Calculated properties

r2SCAN, of the electrons alone, at long wavelengths predicts that Ca2PbSnSe4 (space group #65) has a birefringence of 0.184 and a RI of 3.794.